Simulation summary

ωB97X-D3(BJ) gives the reactant complex of the gas-phase abstraction Al(CH3CH(CH3)O)(CH3)2 + Cl → Al(CH3CH(CH3)O)(CH2)(CH3) + HCl (doublet state) a carbon–hydrogen distance for the bond that the reaction cleaves of 1.09 Å, a MBO(C–H) for the bond broken during the reaction of 0.94, a d(Cl–H) for the bond formed by the reaction of 3.29 Å and a MBO of the Cl–H bond that forms in the reaction of 0.00.
ωB97X-D3(BJ) gives the gas-phase oxidative addition Mo(CH2CHCH2)Cp(CO) + CH4 → MoH(CH2CHCH2)(CH3)Cp(CO) (remark: the path may end in a higher isomer of the product) a C–H distance in the product (broken bond) of 3.56 Å, a BO_Mayer(C–H) of the broken bond in the product of 0.00, a Mo-C distance in the product (new bond) of 2.25 Å, a MBO of the newly formed Mo–C bond in the product of 0.96, a Mo-H distance in the product (new bond) of 1.67 Å and a MBO of the newly formed Mo–H bond in the product of 0.74.
ωB97X-D3(BJ) gives the transition state for gas-phase abstraction from Si(CH3)4 by atomic chlorine to give Si(CH2)(CH3)3 and HCl (along the doublet reaction coordinate) a breaking C–H bond length of 1.39 Å, a bond order (Mayer) of the C–H bond undergoing cleavage of 0.41, an interatomic distance R(Cl-H) of the incipient bond of 1.47 Å and a MBO of the forming Cl–H bond of 0.60.
ωB97X-D3(BJ) gives the transition state of the gas-phase abstraction SiH(N(CH3)2)3 + CH3 → SiH(N(CH2)(CH3))(N(CH3)2)2 + CH4 (along the doublet reaction coordinate) a breaking C–H bond length of 1.28 Å, a bond order (Mayer) of the C–H bond undergoing cleavage of 0.60, an interatomic distance R(C-H) of the incipient bond of 1.46 Å and a MBO of the forming C–H bond of 0.45.
ωB97X-D3(BJ) predicts that the first-order saddle point along the gas-phase abstraction path from Sn(CH3)4 + CF3 to Sn(CH2)(CH3)3 + CHF3 (along the doublet reaction coordinate) has a breaking C–H bond length of 1.30 Å, a bond order (Mayer) of the C–H bond undergoing cleavage of 0.59, an interatomic distance R(C-H) of the incipient bond of 1.39 Å and a MBO of the forming C–H bond of 0.46.
ωB97X-D3(BJ) predicts that the abstraction reaction SiH(CH3)3 + CF3 → SiH(CH2)(CH3)2 + CHF3 in the gas phase has a r(C–H) of the reacting bond in the first reactant of 1.10 Å, a Mayer bond order (MBO) of the reactive C–H bond in the first reactant of 0.93 and a q_Hirshfeld(C) at the reaction site in the first reactant of -0.24 e.
ωB97X-D3(BJ) predicts that the vapor-phase abstraction reaction of Si(OCH3)4 with bromine atoms producing Si(OCH2)(OCH3)3 and HBr has a r(C–H) of the reacting bond in the first reactant of 1.10 Å, a Mayer bond order (MBO) of the reactive C–H bond in the first reactant of 0.97 and a q_Hirshfeld(C) at the reaction site in the first reactant of -0.02 e.
ωB97X-D3(BJ) predicts that the transition state of the gas-phase abstraction Al(CH3CH(CH3)O)(CH3)2 + H → Al(CH3CH(CH2)O)(CH3)2 + H2 (along the doublet reaction coordinate) has a breaking C–H bond length of 1.42 Å, a bond order (Mayer) of the C–H bond undergoing cleavage of 0.42, a forming H–H bond length of 0.93 Å and a Mayer bond order (MBO) of the H–H bond being formed of 0.52.
ωB97X-D3(BJ) gives the gas-phase abstraction Si(CH3)3(N(CH3)2) + CF3 → Si(CH3)3(N(CH2)(CH3)) + CHF3 a C-H bond length in the second product (bond formed by the reaction) of 1.10 Å, a BO_Mayer(C–H) of the new bond in product 2 of 0.99 and a q(C) (Hirshfeld, second product) of 0.21 e.
ωB97X-D3(BJ) predicts that the Ta(CH2)(CH3)2Cl2···NH3 product complex formed by gas-phase abstraction from Ta(CH3)3Cl2 by NH2 (doublet state) has a carbon–hydrogen distance for the bond that the reaction cleaves of 2.89 Å, a MBO(C–H) for the bond broken during the reaction of 0.00, a d(N–H) for the bond formed by the reaction of 1.02 Å and a MBO of the N–H bond that forms in the reaction of 0.96.
ωB97X-D3(BJ) predicts that the reactant complex of the gas-phase abstraction Co(tmeda)Cl2 + CH3 → Co(CH3N(CH2)CH2CH2N(CH3)CH3)Cl2 + CH4 (triplet; tmeda: tetramethylethylenediamine) (remark: spin-contaminated) has a carbon–hydrogen distance for the bond that the reaction cleaves of 1.10 Å, a MBO(C–H) for the bond broken during the reaction of 0.95, a d(C–H) for the bond formed by the reaction of 2.90 Å and a MBO of the C–H bond that forms in the reaction of 0.00.
ωB97X-D3(BJ) gives the reactant complex of the gas-phase abstraction Cu(Me-amd) + CH3 → Cu(CH3NC(CH2)NCH3) + CH4 (doublet; Me-amd: N,N'-dimethylacetamidinate) a carbon–hydrogen distance for the bond that the reaction cleaves of 1.10 Å, a MBO(C–H) for the bond broken during the reaction of 0.95, a d(C–H) for the bond formed by the reaction of 6.07 Å and a MBO of the C–H bond that forms in the reaction of 0.00.
ωB97X-D3(BJ) gives the transition state of the gas-phase abstraction Ir(acac)3 + OH → Ir(CH3C(O)CHC(CH2)O)(acac)2 + H2O (doublet path; acac: acetylacetonate) a breaking C–H bond length of 1.23 Å, a bond order (Mayer) of the C–H bond undergoing cleavage of 0.67, an interatomic distance R(O-H) of the incipient bond of 1.32 Å and a MBO of the forming O–H bond of 0.36.
ωB97X-D3(BJ) gives the pre-reaction complex for the gas-phase abstraction reaction Hf(CH3O)4 + Cl → Hf(CH3O)3(HCHO) + HCl (doublet state) a carbon–hydrogen distance for the bond that the reaction cleaves of 1.11 Å, a MBO(C–H) for the bond broken during the reaction of 0.89, a d(Cl–H) for the bond formed by the reaction of 3.00 Å and a MBO of the Cl–H bond that forms in the reaction of 0.00.
ωB97X-D3(BJ) predicts that the abstraction reaction Ga(C2H5)3 + NH2 → Ga(CH3CH)(C2H5)2 + NH3 in the gas phase has a r(C–H) of the reacting bond in the first reactant of 1.11 Å, a Mayer bond order (MBO) of the reactive C–H bond in the first reactant of 0.92, a Hirshfeld atomic charge on gallium in reactant 1 of 0.50 e and a q_Hirshfeld(C) at the reaction site in the first reactant of -0.23 e.
ωB97X-D3(BJ) predicts that the reactant complex of the gas-phase abstraction Rh(EtCp)(cod) + CH3 → Rh(cyclo[C(CHCH3)CHCHCHCH])(cod) + CH4 (doublet; cod: 1,5-cyclooctadiene) has a carbon–hydrogen distance for the bond that the reaction cleaves of 1.10 Å, a MBO(C–H) for the bond broken during the reaction of 0.93, a d(C–H) for the bond formed by the reaction of 2.98 Å and a MBO of the C–H bond that forms in the reaction of 0.00.